First-principles data

[DD-r2SCAN] alpha-Al2O3 (R-3c, No. 167), pair made of a La-for-Al substitution and a La-for-Al substitution (La_{Al}–La_{Al}), minimum-energy configuration at every charge state (remark: not checked against measurements): relaxation volume (charge 0) = 35.1 Å³, slope of the formation energy with tensile biaxial strain in the (001) plane (charge 0) = -1297 meV/%, slope of the formation energy with tensile strain under uniaxial stress along [100] (charge 0, minimum over orientations) = -484 meV/%, slope of the formation energy with tensile strain under uniaxial stress along [100] (charge 0, maximum over orientations) = -442 meV/%
[DFT (r2SCAN)] 4H-SiC, pair made of an As-for-Si substitution and a P-for-Si substitution (As_{Si}–P_{Si}), minimum-energy configuration at every charge state (remark: not checked against measurements): relaxation volume (charge 0) = 5.8 Å³, slope of the formation energy with tensile biaxial strain in the (001) plane (charge 0) = -169 meV/%, slope of the formation energy with tensile strain under uniaxial stress along [100] (charge 0, minimum over orientations) = -103 meV/%, slope of the formation energy with tensile strain under uniaxial stress along [100] (charge 0, maximum over orientations) = 2 meV/%
[DFT (r2SCAN)] Re (P6_3/mmc, No. 194), F_{i} migration, F in 4-fold Re coordination at the rate-determining saddle point for three-dimensional diffusion (remark: rough, from a coarse k-mesh): relaxation volume = 13.0 Å³
[DD-r2SCAN] Hf1 O4 Zr1 (Pc, No. 7), pair made of a N-for-O substitution and a N-for-O substitution (N_{O}–N_{O}), ordered alloy, ground-state structure in each charge state (remark: the spin is unsure; a doubtful electronic state; not checked against measurements): relaxation volume (charge +2, Fermi level at the valence band top) = 7.3 Å³, relaxation volume (charge +2, Fermi level at the conduction band bottom) = 11.6 Å³, slope of the formation energy with tensile biaxial strain in the (001) plane (charge +2, Fermi level at the valence band top) = -109 meV/%, slope of the formation energy with tensile strain under uniaxial stress along [100] (charge +2, Fermi level at the valence band top) = -28 meV/%
[DD-r2SCAN] wurtzite AlN (P6_3mc, No. 186), pair made of a Ti-for-Al substitution and a Zr-for-Al substitution (Ti_{Al}–Zr_{Al}), minimum-energy configuration at every charge state (remark: not checked against measurements): relaxation volume (charge +1, Fermi level at the valence band top) = 12.7 Å³, relaxation volume (charge +1, Fermi level at the conduction band bottom) = 19.7 Å³, slope of the formation energy with tensile biaxial strain in the (001) plane (charge +1, Fermi level at the valence band top) = -305 meV/%, slope of the formation energy with tensile strain under uniaxial stress along [100] (charge +1, Fermi level at the valence band top, minimum over orientations) = -123 meV/%, slope of the formation energy with tensile strain under uniaxial stress along [100] (charge +1, Fermi level at the valence band top, maximum over orientations) = -101 meV/%
[DFT (r2SCAN)] C1 Nb1 (Fm-3m, No. 225), Cl interstitial defect (Cl_{i}), minimum-energy configuration, Cl_C plus kicked-out C, Cl coordination 6 Nb + 6 C, off-lattice host C (remark: rough, from a coarse k-mesh): relaxation volume = 20.7 Å³
[DFT (r2SCAN)] o-HfO2 (Pca2_1, No. 29), pair made of a N-for-O substitution and a Ta-for-Hf substitution (N_{O}–Ta_{Hf}), minimum-energy configuration at every charge state (remark: not checked against measurements): relaxation volume (charge +1, Fermi level at the valence band top) = -1.7 Å³, relaxation volume (charge +1, Fermi level at the conduction band bottom) = 0.1 Å³
[hybrid DFT (HSE06)] monoclinic ZrO2, pair made of a Mg-for-Zr substitution and a Nb-for-Zr substitution (Mg_{Zr}–Nb_{Zr}), minimum-energy configuration at every charge state (remark: not checked against measurements): relaxation volume (charge -2, Fermi level at the valence band top) = -1.8 Å³, relaxation volume (charge -2, Fermi level at the conduction band bottom) = -0.6 Å³
[DFT (r2SCAN)] beta-Ga2O3 (C2/m), Li on Ga's site next to Ti on Ga's site, in its lowest form at each charge (remark: not checked against measurements): relaxation volume (charge +1, Fermi level at the valence band top) = 4.3 Å³, relaxation volume (charge +1, Fermi level at the conduction band bottom) = 11.5 Å³
[DD-r2SCAN] cubic ZnTe, Cu-for-Zn substitution (Cu_{Zn}), minimum-energy configuration at every charge state (remark: not checked against measurements): relaxation volume (charge 0) = -6.7 Å³, slope of the formation energy with tensile biaxial strain in the (001) plane (charge 0, minimum over orientations) = -25 meV/%, slope of the formation energy with tensile biaxial strain in the (001) plane (charge 0, maximum over orientations) = 42 meV/%, slope of the formation energy with tensile strain under uniaxial stress along [110] (charge 0, minimum over orientations) = -13 meV/%, slope of the formation energy with tensile strain under uniaxial stress along [110] (charge 0, maximum over orientations) = 21 meV/%
[hybrid DFT (HSE06)] Si2N2O (Cmc21), N on O's site next to N on O's site, in its lowest form at each charge (remark: not checked against measurements): relaxation volume (charge +2, Fermi level at the valence band top) = 8.7 Å³, relaxation volume (charge +2, Fermi level at the conduction band bottom) = 27.3 Å³, slope of the formation energy with tensile biaxial strain in the (001) plane (charge +2, Fermi level at the valence band top) = -144 meV/%, slope of the formation energy with tensile strain under uniaxial stress along [100] (charge +2, Fermi level at the valence band top) = 34 meV/%
[DD-r2SCAN] diamond cubic Si (Fd-3m, No. 227), pair made of a substitutional Au atom and a Fe interstitial defect (Au_{Si}–Fe_{i}), minimum-energy configuration at every charge state (remark: the spin is unsure): relaxation volume (charge +1, Fermi level at the valence band top) = 7.2 Å³, relaxation volume (charge +1, Fermi level at the conduction band bottom) = 4.4 Å³, slope of the formation energy with tensile biaxial strain in the (001) plane (charge +1, Fermi level at the valence band top, minimum over orientations) = -81 meV/%, slope of the formation energy with tensile biaxial strain in the (001) plane (charge +1, Fermi level at the valence band top, maximum over orientations) = -6 meV/%, slope of the formation energy with tensile strain under uniaxial stress along [110] (charge +1, Fermi level at the valence band top, minimum over orientations) = -74 meV/%, slope of the formation energy with tensile strain under uniaxial stress along [110] (charge +1, Fermi level at the valence band top, maximum over orientations) = 40 meV/%
[DFT (r2SCAN)] zinc-blende GaAs (F-43m), Zn on Ga's site next to a vacancy of As, in its lowest form at each charge: relaxation volume (charge +2, Fermi level at the valence band top) = 19.8 Å³, relaxation volume (charge +2, Fermi level at the conduction band bottom) = 55.2 Å³, slope of the formation energy with tensile biaxial strain in the (001) plane (charge +2, Fermi level at the valence band top) = -102 meV/%, slope of the formation energy with tensile strain under uniaxial stress along [110] (charge +2, Fermi level at the valence band top, minimum over orientations) = -60 meV/%, slope of the formation energy with tensile strain under uniaxial stress along [110] (charge +2, Fermi level at the valence band top, maximum over orientations) = -41 meV/%
[hybrid DFT (HSE06)] zincblende ZnS, pair made of an Ag-for-Zn substitution and a Zn vacancy defect (Ag_{Zn}–v_{Zn}), minimum-energy configuration at every charge state (remark: not checked against measurements): relaxation volume (charge -2, Fermi level at the valence band top) = 0.3 Å³, relaxation volume (charge -2, Fermi level at the conduction band bottom) = -20.0 Å³, slope of the formation energy with tensile biaxial strain in the (001) plane (charge -2, Fermi level at the valence band top, minimum over orientations) = -13 meV/%, slope of the formation energy with tensile biaxial strain in the (001) plane (charge -2, Fermi level at the valence band top, maximum over orientations) = 22 meV/%, slope of the formation energy with tensile strain under uniaxial stress along [110] (charge -2, Fermi level at the valence band top, minimum over orientations) = -10 meV/%, slope of the formation energy with tensile strain under uniaxial stress along [110] (charge -2, Fermi level at the valence band top, maximum over orientations) = 32 meV/%
[hybrid DFT (HSE06)] zincblende BAs, pair made of an As antisite on the B site and an As antisite on the B site (As_{B}–As_{B}), minimum-energy configuration at every charge state (remark: not checked against measurements): relaxation volume (charge +1, Fermi level at the valence band top) = 33.5 Å³, relaxation volume (charge +1, Fermi level at the conduction band bottom) = 32.4 Å³, slope of the formation energy with tensile biaxial strain in the (001) plane (charge +1, Fermi level at the valence band top, minimum over orientations) = -520 meV/%, slope of the formation energy with tensile biaxial strain in the (001) plane (charge +1, Fermi level at the valence band top, maximum over orientations) = -351 meV/%, slope of the formation energy with tensile strain under uniaxial stress along [110] (charge +1, Fermi level at the valence band top, minimum over orientations) = -255 meV/%, slope of the formation energy with tensile strain under uniaxial stress along [110] (charge +1, Fermi level at the valence band top, maximum over orientations) = -114 meV/%
[hybrid DFT (HSE06)] diamond-cubic Ge (Fd-3m, No. 227), pair made of a substitutional B atom and a substitutional Bi atom (B_{Ge}–Bi_{Ge}), minimum-energy configuration at every charge state: relaxation volume (charge 0) = -6.6 Å³, slope of the formation energy with tensile biaxial strain in the (001) plane (charge 0) = 39 meV/%, slope of the formation energy with tensile strain under uniaxial stress along [110] (charge 0, minimum over orientations) = 12 meV/%, slope of the formation energy with tensile strain under uniaxial stress along [110] (charge 0, maximum over orientations) = 26 meV/%
[hybrid DFT (HSE06)] diamond (C), substitutional Zr atom (Zr_{C}), minimum-energy configuration at every charge state: relaxation volume (charge 0) = 15.7 Å³, slope of the formation energy with tensile biaxial strain in the (001) plane (charge 0) = -813 meV/%, slope of the formation energy with tensile strain under uniaxial stress along [110] (charge 0, minimum over orientations) = -522 meV/%, slope of the formation energy with tensile strain under uniaxial stress along [110] (charge 0, maximum over orientations) = -283 meV/%
[DD-r2SCAN] alpha-quartz GeO2 (P3121), N on O's site next to N on O's site, in its lowest form at each charge (remark: not checked against measurements): relaxation volume (charge 0) = -20.4 Å³, slope of the formation energy with tensile biaxial strain in the (001) plane (charge 0) = 104 meV/%, slope of the formation energy with tensile strain under uniaxial stress along [100] (charge 0, minimum over orientations) = -31 meV/%, slope of the formation energy with tensile strain under uniaxial stress along [100] (charge 0, maximum over orientations) = 113 meV/%
[hybrid DFT (HSE06)] alpha-quartz SiO2, pair made of an Al-for-Si substitution and a H interstitial defect (Al_{Si}–H_{i}), minimum-energy configuration at every charge state (remark: not checked against measurements): relaxation volume (charge +1, Fermi level at the valence band top) = 13.2 Å³, relaxation volume (charge +1, Fermi level at the conduction band bottom) = 30.0 Å³
[DFT (r2SCAN)] Hf1 Si1 (Pnma, No. 62), one extra Hf atom, on a Si site, having kicked out the Si atom: relaxation volume (192-site supercell) = 33.0 Å³, distance from the defect atom to the nearest Si atom = 2.44 Å, Bader charge of the Hf defect atom = 0.69 e
[DFT (r2SCAN)] O2 Ru1 (P4_2/mnm, No. 136), bound Cl–vacancy pair, with the vacancy on the Ru site,, Cl coordinated by 1 O (remark: run without spin, though r2SCAN would give the crystal moments; rough, from a coarse k-mesh): relaxation volume = 7.0 Å³
[r2SCAN (VASP)] Au (Fm-3m), La on Au's site at the intrinsic stacking fault on (111): relaxation volume (far from the fault) = 16.8 Å³
[DFT (r2SCAN)] Al1 Cu1 (C2/m, No. 12), F at a vacancy of Cu near Cu on Al's site, replacing one 4i Al atom whose nearest neighbor is Cu at 2.43 Å, cell with β = 125°: relaxation volume (240-site supercell) = 0.4 Å³, distance from the defect atom to the nearest Al atom = 1.83 Å, Bader charge of the F defect atom = -1.02 e
[hybrid DFT (HSE06)] rhombohedral LaAlO3, pair made of a Mg-for-Al substitution and a N-for-O substitution (Mg_{Al}–N_{O}), minimum-energy configuration at every charge state (remark: rough, as the host's stress is far from linear; not checked against measurements): relaxation volume (charge +4, Fermi level at the valence band top) = 22.1 Å³, relaxation volume (charge +4, Fermi level at the conduction band bottom) = 16.3 Å³, slope of the formation energy with tensile biaxial strain in the (001) plane (charge +4, Fermi level at the valence band top) = -304 meV/%, slope of the formation energy with tensile strain under uniaxial stress along [100] (charge +4, Fermi level at the valence band top, minimum over orientations) = -182 meV/%, slope of the formation energy with tensile strain under uniaxial stress along [100] (charge +4, Fermi level at the valence band top, maximum over orientations) = 129 meV/%
[DD-r2SCAN] wurtzite GaN (P6_3mc, No. 186), pair made of a Sn-for-Ga substitution and a N vacancy defect (Sn_{Ga}–v_{N}), minimum-energy configuration at every charge state (remark: not checked against measurements): relaxation volume (charge +1, Fermi level at the valence band top) = 4.8 Å³, relaxation volume (charge +1, Fermi level at the conduction band bottom) = 10.8 Å³, slope of the formation energy with tensile biaxial strain in the (001) plane (charge +1, Fermi level at the valence band top) = -100 meV/%, slope of the formation energy with tensile strain under uniaxial stress along [100] (charge +1, Fermi level at the valence band top, minimum over orientations) = -80 meV/%, slope of the formation energy with tensile strain under uniaxial stress along [100] (charge +1, Fermi level at the valence band top, maximum over orientations) = 22 meV/%
[DFT (r2SCAN)] beta-Si3N4 (P63/m), Al on Si's site next to Si on N's site, in its lowest form at each charge (remark: the pair may not be bound; not checked against measurements): relaxation volume (charge -2, Fermi level at the valence band top) = 15.3 Å³, relaxation volume (charge -2, Fermi level at the conduction band bottom) = 10.6 Å³, slope of the formation energy with tensile biaxial strain in the (001) plane (charge -2, Fermi level at the valence band top) = -248 meV/%, slope of the formation energy with tensile strain under uniaxial stress along [100] (charge -2, Fermi level at the valence band top, minimum over orientations) = -170 meV/%, slope of the formation energy with tensile strain under uniaxial stress along [100] (charge -2, Fermi level at the valence band top, maximum over orientations) = 31 meV/%
[DD-r2SCAN] cubic CdTe, As-for-Te substitution (As_{Te}), minimum-energy configuration at every charge state (remark: not checked against measurements): relaxation volume (charge -1, Fermi level at the valence band top) = -16.0 Å³, relaxation volume (charge -1, Fermi level at the conduction band bottom) = -29.4 Å³, slope of the formation energy with tensile biaxial strain in the (001) plane (charge -1, Fermi level at the valence band top) = 28 meV/%, slope of the formation energy with tensile strain under uniaxial stress along [110] (charge -1, Fermi level at the valence band top) = 14 meV/%
[DFT (r2SCAN)] cubic Y2O3 (Ia-3), interstitial Pt, in the lowest form on its migration path (remark: not checked against measurements): relaxation volume (charge 0) = 21.4 Å³
[DFT (r2SCAN)] ZrSiO4 (I41/amd), P on Si's site next to P on Si's site, in its lowest form at each charge (remark: the pair may not be bound; not checked against measurements): relaxation volume (charge -2, Fermi level at the valence band top) = 10.6 Å³, relaxation volume (charge -2, Fermi level at the conduction band bottom) = 1.8 Å³, slope of the formation energy with tensile biaxial strain in the (001) plane (charge -2, Fermi level at the valence band top) = -53 meV/%, slope of the formation energy with tensile strain under uniaxial stress along [100] (charge -2, Fermi level at the valence band top, minimum over orientations) = -34 meV/%, slope of the formation energy with tensile strain under uniaxial stress along [100] (charge -2, Fermi level at the valence band top, maximum over orientations) = -16 meV/%
[DFT (r2SCAN)] Si1 Ti1 (Pnma, No. 62), pair made of a C interstitial defect and a Ti vacancy defect (C_{i}–v_{Ti}) (remark: only metastable, as the same atoms are lower as a pair): relaxation volume (192-site supercell) = -3.8 Å³, distance from the defect atom to the nearest Si atom = 2.01 Å, distance from the C defect atom to the center of the vacant site = 1.51 Å, Bader charge of the C defect atom = -2.28 e
[hybrid DFT (HSE06)] bixbyite In2O3 (Ia-3), Mo on In's site next to N on O's site, in its lowest form at each charge (remark: not checked against measurements): relaxation volume (charge +1, Fermi level at the valence band top) = -3.8 Å³, relaxation volume (charge +1, Fermi level at the conduction band bottom) = 2.1 Å³
[DFT (PBEsol)] zircon-type HfSiO4, pair made of a Cl-for-O substitution and an O vacancy defect (Cl_{O}–v_{O}), in the energetically most favorable arrangement on its migration route (remark: not checked against measurements): relaxation volume (charge +1, Fermi level at the valence band top) = 5.0 Å³, relaxation volume (charge +1, Fermi level at the conduction band bottom) = 8.6 Å³